First-principles data

1. AgBiCu2F8 (space group I422, no. 97): r2SCAN net magnetic moment μ 0.00 Bohr magnetons per atom
2. K2NiF4-type potassium tetrafluoromanganate(II): r²SCAN+U net magnetic moment μ 0.00 Bohr magnetons per atom
3. Ag2MnGeTe4 (space group I-42m, no. 121): r²SCAN+rVV10 net magnetic moment μ 0.00 Bohr magnetons per atom
4. Y3MnAlS7 (space group P63, no. 173): r2SCAN net magnetic moment μ 0.00 Bohr magnetons per atom
5. Ag3Fe(AsO4)2 (space group C2/m, no. 12): r²SCAN+U net magnetic moment μ 0.00 Bohr magnetons per atom
6. ScCrN2 (space group R-3m, no. 166): r2SCAN net magnetic moment μ 0.00 Bohr magnetons per atom
7. La4MnOSe6 (space group P63mc, no. 186): r2SCAN net magnetic moment μ 0.00 Bohr magnetons per atom
8. spinel nickel germanate: r²SCAN+U net magnetic moment μ 0.00 Bohr magnetons per atom
9. vanadium tetrafluoride (space group P21/c, no. 14): r²SCAN+U+rVV10 net magnetic moment μ 0.00 Bohr magnetons per atom
10. CaTi2O4-type magnesium chromite: r²SCAN+U net magnetic moment μ 0.00 Bohr magnetons per atom
11. Sc2HfN2 (space group R-3m, no. 166): r2SCAN net magnetic moment μ 0.00 Bohr magnetons per atom
12. NbVO4 (space group C2/m, no. 12): r²SCAN+U net magnetic moment μ 0.00 Bohr magnetons per atom
13. Sr2YFe3O8 (space group P4/mmm, no. 123): r²SCAN+U net magnetic moment μ 0.00 Bohr magnetons per atom
14. titanium monofluoride (space group R-3m, no. 166): r²SCAN+U+rVV10 net magnetic moment μ 0.00 Bohr magnetons per atom
15. Sr6Ni5O15 (space group R32): r²SCAN+U net magnetic moment μ 0.08 Bohr magnetons per atom
16. orthorhombic perovskite NaOsO3: r2SCAN net magnetic moment μ 0.00 Bohr magnetons per atom